DFT results

B1 Fe1 Mn1 O4(110) surface (space group Pnma, orthorhombic), top layer a half layer of O, then O / r²SCAN+U / surface energy σ 0.9 J m-2
B1 Cu1 Se2(021) surface (space group C2/m, monoclinic), top layer B, then Se / r²SCAN / surface energy σ 0.3 J m-2
Cr3Rh (space group Pm-3n), (110) surface, ending in half a plane of Rh over Cr / r²SCAN / surface energy σ 2.2 J m-2
Ag4 Mg2 Sc1 Y1(01-18) surface (space group R-3m, rhombohedral), top layer Ag4 Mg2 Sc1 Y1, then Ag4 Mg2 Sc1 Y1 / r²SCAN / surface energy σ 1.1 J m-2
Ho2 Zn17(01-12) surface (space group R-3m, rhombohedral), top layer a half layer of Zn, then Ho / r²SCAN / surface energy σ 1.4 J m-2
rock-salt indium arsenide(110) surface, top layer InAs, then InAs / r²SCAN / surface energy σ 0.6 J m-2 [lab value: InAs (F-43m): surface energy 0.43 J/m² (single crystal, (110) face, indentation)]
B2 Ti2 Zn1(110) surface (space group Cmmm, orthorhombic), top layer a half layer of Zn, then B / r²SCAN / surface energy σ 3.1 J m-2
Zn2SnO4 (zinc orthostannate) (space group Cmmm, orthorhombic), (110) facet, top layer Zn, then O / r²SCAN / surface energy σ 0.6 J m-2
Hf1 O5 Y2(110) surface (space group Cmcm, orthorhombic), top layer 2 O, then O / r²SCAN / surface energy σ 0.9 J m-2
C5 Sc1 Ta4(10-110) surface (space group R-3m, rhombohedral), top layer C5 Sc1 Ta4, then C5 Sc1 Ta4 / r²SCAN / surface energy σ 1.7 J m-2
Al1 Ca8 Ga2(201) surface (space group C2/m, monoclinic), top layer Ca, then 2 Ca / r²SCAN / surface energy σ 0.6 J m-2
C12H24Br2FeN24O6(1-10) surface (space group P-1, triclinic), top layer O (out of NO2), then H (out of 3 H), H, H (out of 3 H), Br (out of BrO), O (out of BrO), 2 H (out of 3 H), 2 H (out of 3 H), H, NO (out of NO2) and C2N / r²SCAN+rVV10 / surface energy σ 0.2 J m-2
Al3 Rh1 Y10(0001) surface (space group P6_3/mmc, hexagonal), top layer a half layer of Y, then 3 Y / r²SCAN / surface energy σ 1.2 J m-2
C8H11NO7(10-1) surface (space group P-1, triclinic), top layer H, then H2O / r²SCAN+rVV10 / surface energy σ 0.2 J m-2
Sc2Te3 (scandium(III) telluride) (space group C2/m, monoclinic), (10-1) facet, top layer Sc2Te3, then Sc2Te3 / r²SCAN+rVV10 / surface energy σ 0.5 J m-2
In1 Si1 Te3(0001) surface (space group P-31m, trigonal), top layer 3 Te, then Si / r²SCAN+rVV10 / surface energy σ 0.1 J m-2
Au2 Eu1 Si2(101) surface (space group I4/mmm, tetragonal), top layer a half layer of Eu, then Au / r²SCAN / surface energy σ 1.0 J m-2
Au3 Mg1 Pd4(114) surface (space group I4/mmm, tetragonal), top layer Au3 Mg1 Pd4, then Au3 Mg1 Pd4 / r²SCAN / surface energy σ 1.2 J m-2
Hg(OH)F (mercury(II) hydroxide fluoride) (space group P2_12_12_1, orthorhombic), (100) facet, top layer H, then O, F and 2 Hg / r²SCAN / surface energy σ 0.5 J m-2
TbH3 (terbium trihydride) (space group P-3c1, trigonal), (10-11) facet, top layer 2 H, then H and Tb / r²SCAN / surface energy σ 1.1 J m-2
Ba3Mn2PtO9 (space group R-3m), (01-12) surface, ending in half a plane of O over Ba / r²SCAN+U / surface energy σ 1.0 J m-2
cation-ordered rock-salt lithium orthoniobate(110) surface, top layer Li2O2, then Li2Nb / r²SCAN / surface energy σ 0.9 J m-2
CaMgSi (calcium magnesium silicide) (space group Pnma, orthorhombic), (100) facet, top layer Ca, then Mg / r²SCAN / surface energy σ 0.9 J m-2
AlV4S8 (space group F-43m), (100) surface, ending in 4 S over 2 V / r²SCAN / surface energy σ 0.4 J m-2
Ca1 Co2 P2(001) surface (space group I4/mmm, tetragonal), top layer a half layer of Ca, then P / r²SCAN / surface energy σ 1.1 J m-2
B2 SmTl(100) surface, top layer a half layer of Sm, then Tl / r²SCAN / surface energy σ 1.2 J m-2
Al3 Ca1 La1 O7(10-1) surface (space group P2_1, monoclinic), top layer O, then CaAlO / r²SCAN / surface energy σ 1.1 J m-2
Ca2 Ga1 In1 N2(100) surface (space group P4mm, tetragonal), top layer a half layer of CaGaN, then CaInN / r²SCAN / surface energy σ 0.9 J m-2
O6 Pt2 Sr3(010) surface (space group C2/c, monoclinic), top layer a half layer of Pt, then PtO4 / r²SCAN / surface energy σ 1.5 J m-2
B1 barium selenide(110) surface, top layer a half layer of BaSe, then BaSe / r²SCAN+rVV10 / surface energy σ 0.7 J m-2
Nb1 P1 S1(001) surface (space group Immm, orthorhombic), top layer S, then Nb / r²SCAN / surface energy σ 1.3 J m-2
Cd1 Cu2 Ge1 S3 Se1(010) surface (space group Cm, monoclinic), top layer CuS, then CdGeSeS / r²SCAN / surface energy σ 0.6 J m-2